DFT results

## As1 O3 Ru1 [R3m, no. 160], biaxially strained by +1.6% in the (0001) plane
LDA results
lattice constant a: 5.620 Å
lattice constant c: 6.881 Å
density: 5.928 g/cm³
mean distance to the nearest neighbour: 1.893 Å
shortest distance from Ru to its first shell of neighbours: 1.990 Å
longest distance from Ru to its first shell of neighbours: 2.038 Å

## As1 In2 P1 [P-4m2, no. 115]
HSE06 results
theoretical smallest direct gap: 0.424 eV

## Ba5 Fe2 O10 Ru1 [I4/mmm, no. 139]
r²SCAN results
net magnetic moment: 0.12 μB/atom

## In3Al2GaSe4Te2, sheet, +1.5% uniaxial strain along a shortest lattice vector
PBE0@PBE results
theoretical smallest direct gap: 3.054 eV

## Hf1 Se8 Sn2 Zr1, two-dimensional (2D) nanosheet, -1.5% in-plane biaxial strain
LDA results
work function: 5.87 eV

## F1 Sc1 Te3 Zn2 [P-6m2, no. 187]
PET-MAD-S 1.6 (machine-learned potential) results
remark: without LO-TO splitting
highest zone-center phonon frequency: 282 cm-1

## Ge1 Si1 [Pmna, no. 53], +3% [100]/[010] shear strain
GFN1-xTB (tight binding) results
lowest optical phonon at the zone centre (negative if imaginary): 64.29 cm⁻¹

## Cs1 La1 O2 [P63/mmc, no. 194]
MACE-MPA-0 (machine-learned potential) results
formation energy: -2.71 eV/atom